DFT results

PET-MAD-S 1.6 (machine-learned potential) run on tetragonal Mg5Rh4Pt (P4/mmm) finished: shear modulus (Hill average) = 67.34 GPa, Young's modulus (Hill average) = 168.9 GPa, elastic constant C11 = 181.3 GPa, elastic constant C12 = 82.20 GPa, elastic constant C13 = 77.99 GPa, elastic constant C33 = 190.3 GPa
HSEsol+SOC run on monoclinic VAu(010) (P21/m), 5.5 Å thick film finished: density of states within about 0.2 eV of the Fermi level = 0.551 states/eV per atom